r2SCAN+rVV10 predicts that cubic sodium tetrathiovanadate (space group I-43m) (species: S) has a ΔE<sub>rxn</sub> for S(s) loss of 0.78 eV per S atom and a first-stage gravimetric sulfur release capacity of 12.9 %.